{"compound": "m-Hf₀.₅Zr₀.₅O₂ (110) slab in vacuum (P21/c, 8 cation layers)", "system": "Hf/Zr alternating plane by plane, after adsorption of 3 HF per side per 38 Å² cell", "method": "r2SCAN on r2SCAN+rVV10 geometries", "remark": "not checked against measurements; sensitive to the arrangement of H", "unsigned vacuum potential jump ΔV_vac between opposite faces [eV]": 0.12}
{"compound": "freestanding (210)-oriented antipolar Pbca HfO₂ thin film with a thickness of 8 cation layers", "system": "hkl in the 10.0 × 5.2 × 5.0 Å cell setting, 3 H₂O/73 Å² adsorbed on each face", "method": "LDA on r2SCAN+rVV10 geometries", "remark": "not checked against measurements; sensitive to the arrangement of H", "unsigned vacuum potential jump ΔV_vac between opposite faces [eV]": 0.01}